DFT results

Calculations on Hg(SeH)Br in Cm with r2SCAN+rVV10 yield a shortest H–Se bond length of 1.49 Å, a shortest H–Br bond length of 2.46 Å and a shortest Hg–Br bond length of 2.56 Å. Calculations on CsAg₂HfF₈ in No. 12 with DFT (r2SCAN) yield a fluorine 2p occupation number per atom of 5.6 and a DOS-weighted average of E − E_VBM over occupied F 2p states of -3.79 eV. Calculations on Pd₅Ag₂Au₄ in No. 2 with DFT (r2SCAN) yield an atomic volume of 16.2 Å^3/atom. With DFT (r2SCAN), we obtain for ZnGaAl₂ in No. 123 an abs(C_Q) for Ga of 8.13 MHz, a highest Ga NQR frequency of 4.07 MHz, an Al-site V_zz of 0.41 ×10²¹ V/m², a (V_xx − V_yy)/V_zz at the Al site of 0.00, an abs(C_Q) for Al of 1.45 MHz and a highest Al NQR frequency of 0.436 MHz. With DFT (r2SCAN), we obtain for FeRuRh3 in P21/m an iron 3d occupation number per atom of 6.4, a Fe 3d-band center vs. E_F (occupied states) of -3.51 eV, a ruthenium 4d occupation number per atom of 7.2, a Ru 4d-band center vs. E_F (occupied states) of -3.06 eV, a rhodium 4d occupation number per atom of 8.2 and a Rh 4d-band center vs. E_F (occupied states) of -3.03 eV. Calculations on CaVO(AsO4) in P21 with DFT (r2SCAN) yield an elastic modulus c46 of -1.2 GPa. With DFT (r2SCAN), we obtain for La₁₂Ni₆Sb in No. 204 a DOS at the Fermi level (SOC included) of 1.16 per eV per atom. With DFT (r2SCAN), we obtain for La₄Cu₂N in No. 12 a g(E_F) of 0.65 per eV per atom. With r2SCAN+U, we obtain for knebelite (MnFeSiO₄) a hole effective mass along b of 8.6 m_e, an effective hole mass along the crystallographic c axis of 11 m_e and a m_h* along a of 46 m_e. With DFT (r2SCAN), we obtain for HfTiCSb in P-6m2 a shortest Ti–C bond length of 2.21 Å, a shortest Hf–C bond length of 2.27 Å, a shortest Ti–Sb bond length of 2.87 Å and a shortest Hf–Sb bond length of 2.99 Å. With DFT (r2SCAN), we obtain for CaMnRuAs₂ in No. 119 a shear modulus of 28.1 GPa, a Young's modulus of 74.7 GPa, a Poisson ratio (ν) of 0.33, a crystallographic density D_x of 6.17 g/cm^3, an incompressibility K of 67.8 GPa and an A_U of 1.3. Calculations on PdAuTe₄ in No. 10 with r2SCAN+rVV10 yield an imaginary part of the dielectric constant due to interband transitions at 0.5 eV of 68, an imaginary part of the dielectric constant due to interband transitions at 0.75 eV of 62, an imaginary part of the dielectric constant due to interband transitions at 1 eV of 45, an imaginary part of the dielectric constant due to interband transitions at 1.25 eV of 39, an imaginary part of the dielectric constant due to interband transitions at 1.5 eV of 36 and an imaginary part of the dielectric constant due to interband transitions at 2 eV of 23. Calculations on Tb₂Pt₉Ge₃ in No. 15 with DFT (r2SCAN) yield a mean Bader effective charge Q_B of Tb of 1.77 e, a mean Bader effective charge Q_B of Pt of -0.63 e and a mean Bader effective charge Q_B of Ge of 0.70 e. With DFT (r2SCAN), we obtain for Ir-193 Moessbauer spectrometry of pyrochlore Eu₂Ir₂O₇ an Ir isomer shift δ (vs. Ir metal) of -0.95 mm/s. With DFT (r2SCAN), we obtain for Y₂Ga in No. 140 an optical reflectivity R at 450 nm of 38 %, an optical reflectivity R at 550 nm of 38 %, an optical reflectivity R at 633 nm of 43 % and an optical reflectivity R at 650 nm of 45 %. Calculations on RhAu₅ in No. 8 with DFT (r2SCAN) yield a theoretical band gap with SOC of 0.00 eV. Calculations on CaMgCo₂F₈ in No. 65 with hybrid DFT (HSE06) yield a theoretical band gap of 5.14 eV. With DFT (r2SCAN), we obtain for Ba₂Pt₆BAs in No. 166 a mean Bader effective charge Q_B of Ba of 1.34 e, a mean Bader effective charge Q_B of Pt of -0.49 e, a mean Bader effective charge Q_B of B of 0.21 e and a mean Bader effective charge Q_B of As of 0.05 e. With DFT (r2SCAN), we obtain for CrPd₂Ag in No. 123 a chromium 3d occupation number per atom of 4.9, a Cr 3d-band center vs. E_F (occupied states) of -1.62 eV, a palladium 4d occupation number per atom of 9.4, a Pd 4d-band center vs. E_F (occupied states) of -2.63 eV, a silver 4d occupation number per atom of 9.8 and an Ag 4d-band center vs. E_F (occupied states) of -4.81 eV. With DFT (r2SCAN), we obtain for La₂Ir₅Si₄ in No. 69 a plasma frequency ω_p of 4.07 eV, an rms Fermi velocity ⟨v_F²⟩^(1/2) of 5.18 ×10⁵ m/s, an electrical resistivity times electron MFP of 17.5 ×10⁻¹⁶ Ω m², a minimum plasma frequency of 2.56 eV, a highest plasma frequency ω_p in any direction of 6.01 eV and a best-axis ρλ of 9.29 ×10⁻¹⁶ Ω m². Calculations on perovskite-type copper(II) tantalate in No. 47 with r2SCAN+U yield a Cu spin moment magnitude (with SOC) of 0.70 Bohr magnetons. With r2SCAN+rVV10 shifted to the HSE06 gap, we obtain for C11H15BO3 in P-1 a threshold energy for direct absorption of 1 per micrometer of 4.30 eV, a theoretical energy difference ΔE (absorption onset minus band gap) of 0.03 eV, a threshold energy for direct absorption of 10 per micrometer of 4.53 eV, a direct absorption coefficient at 589 nm of 0.00 per μm and a theoretical maximum power conversion efficiency of a 0.5 μm thick solar cell from direct absorption of 0.0 %. With r2SCAN+rVV10, we obtain for Au₃SnBi₃ in No. 148 an atomic volume of 26.1 Å^3/atom. With r2SCAN+rVV10, we obtain for Rb₆ZnS₄ in No. 186 an ab-plane effective electron mass of 0.41 m_e and an electron effective mass along [001] of 0.49 m_e.